DFT results

formula, space group, case, method, remark, result
WMo₃, #10, -1.5% biaxial strain parallel to (001), EAM (force field), -, energy relative to the unstrained structure 10.95 meV per atom; ⟨σ_∥⟩ (tension positive) -7.509 GPa
MgZnO₂, #99, +0.75% strain applied along the [001] axis, PET-OMAD-S (machine-learned potential), -, "energy relative to the unstrained structure 0.306 meV per atom; uniaxial stress (+ tensile, − compressive) 1.377 GPa"
Pb2SSe, P4/mmm, +1% uniaxial strain along [001], PBE, -, "energy relative to the unstrained structure 0.952 meV per atom; uniaxial stress (+ tensile, − compressive) 1.079 GPa"
InGaSe₂, #123, +1.5% biaxial strain parallel to (001), PBEsol, doubtful, energy relative to the unstrained structure 2.587 meV per atom
cubic lanthanum aluminium oxide, #221, +2% biaxial strain parallel to (001), PBE, -, energy relative to the unstrained structure 9.140 meV per atom; ⟨σ_∥⟩ (tension positive) 6.566 GPa
magnesium tin nitride (MgSnN₂), #160, +2% strain applied along the [0001] axis, PBE, -, "energy relative to the unstrained structure 3.446 meV per atom; uniaxial stress (+ tensile, − compressive) 3.878 GPa"
Si₂GeSn, #156, +1.5% strain applied along the [11-20] axis, GFN1-xTB (tight binding), -, "energy relative to the unstrained structure 1.351 meV per atom; uniaxial stress (+ tensile, − compressive) 1.096 GPa"
CoNi2Cu, P4mm, -1% biaxial strain in the (001) plane, MACE-MPA-0 (machine-learned potential), -, energy relative to the unstrained structure 1.728 meV per atom; ⟨σ_∥⟩ (tension positive) -2.538 GPa
barium yttrium niobate (Ba₂YNbO₆), #225, +1.5% strain applied along the [111] axis, PET-OMat-S+D3(BJ) (machine-learned potential), -, "energy relative to the unstrained structure 1.859 meV per atom; uniaxial stress (+ tensile, − compressive) 2.551 GPa"
Fe3Ni3Se8, C2/m, -3% biaxial strain in the (001) plane, MACE-MPA-0 (machine-learned potential), -, energy relative to the unstrained structure 11.73 meV per atom; ⟨σ_∥⟩ (tension positive) -3.940 GPa
InGa₄P₃As₂, #160, -2% biaxial strain parallel to (10-10), GFN1-xTB (tight binding), -, energy relative to the unstrained structure 7.579 meV per atom; ⟨σ_∥⟩ (tension positive) -2.645 GPa
YScAlN₃, #12, -1.2% strain applied along the [001] axis, MACE-MPA-0 (machine-learned potential), -, "energy relative to the unstrained structure 1.090 meV per atom; uniaxial stress (+ tensile, − compressive) -2.570 GPa"
Ga2AlAs3, Imm2, +0.8% biaxial strain in the (001) plane, PBEsol, -, energy relative to the unstrained structure 0.989 meV per atom; ⟨σ_∥⟩ (tension positive) 0.879 GPa
Ag₃Zn₃Ge₂, #25, +1.6% biaxial strain parallel to (001), PBE, doubtful, energy relative to the unstrained structure 1.749 meV per atom
PdNiZn₂, #123, -0.8% strain applied along the [110] axis, PET-OMat-S (machine-learned potential), -, "energy relative to the unstrained structure 0.055 meV per atom; uniaxial stress (+ tensile, − compressive) -0.023 GPa"
Bi₃AlO₆, #146, -1.5% biaxial strain parallel to (0001), PET-OMAD-S+D3(BJ) (machine-learned potential), -, energy relative to the unstrained structure 4.637 meV per atom; ⟨σ_∥⟩ (tension positive) -3.559 GPa